Within TASK, ReCl6 [P-31m] (+2% (0001) biaxial strain) is found to have a magnetization M of 0.14 Bohr magnetons per atom.
WMoPt2 [P4/mmm] was studied in DFT-HSE06, where its average DOS within approximately ±0.2 eV of the Fermi level equals 0.515 states/eV per atom and its Fermi velocity averaged over the Fermi surface equals 6.363 10⁵ m/s.
Within mBEEF, BiInAs2 [R3m] is found to have a calculated E_gap of 0.00 eV.
HfCoPdIn [P42/mmc] was studied in DFT (LDA), where its magnetocrystalline anisotropy K per atom (K > 0 for an easy axis) equals 0.030 meV atom⁻¹, its E_MCA/V (easy axis positive) equals 0.306 MJ/m³ and its local orbital moment on the most magnetic species equals 0.057 μ_B.